Simulation summary

1. Mg at the Σ5 (310)/[001] symmetric tilt GB in body-centred cubic W, most stable site, one solute atom per 0.79 nm²: r2SCAN solute-to-nearest-W distance for the Mg solute 2.61 Å, net atomic charge of the Mg solute (Bader) 1.56 e, site volume of the Mg solute from Voronoi tessellation 17.5 Å3